DFT results

Crystal	Symmetry	Case	Theory	Pairing energy (positive if bound) for Fermi energy at mid-gap [eV]	Pairing energy (positive if bound) for Fermi energy at the conduction band edge [eV]
monoclinic HfO2	P21/c	Lu on Hf's site next to Sr on Hf's site	HSE06	-0.37	-0.37